bare Ru(0001), reaction BuNH2 → C4H10N* + H* (by C-H scission; BuNH2 = butylamine), 1.01 nm² cell by r2SCAN+rVV10 → C-H distance at the transition state (a bond that the reaction breaks) 1.55 Å, lower bound on the transition state's imaginary frequency 931 cm-1, zero-point correction to the transition-state energy (relative to the separated reactants) -0.14 eV
pristine W(110), reaction Mo(C6H6)2 → C12H11Mo* + H* (by C-H scission), 1.13 nm² periodic slab model by r2SCAN+rVV10 (remark: crowded by its periodic images) → C-H distance at the transition state (a bond that the reaction breaks) 1.58 Å, lower bound on the transition state's imaginary frequency 973 cm-1, zero-point correction to the transition-state energy (relative to the separated reactants) -0.41 eV
pristine Cu(111), reaction OctPO3H2 → C8H18O3P* + H* (by C-H scission; OctPO3H2 = octylphosphonic acid), 1.48 nm² periodic slab model by r2SCAN+rVV10 (remark: crowded by its periodic images) → C-H distance at the transition state (a bond that the reaction breaks) 1.83 Å, lower bound on the transition state's imaginary frequency 731 cm-1